DFT results

* sigma-Ta₂Al: r²SCAN formation energy -0.30 eV per atom [observed: formation enthalpy = -34.2 kJ/mol (298 K, Knudsen effusion mass spectrometry)]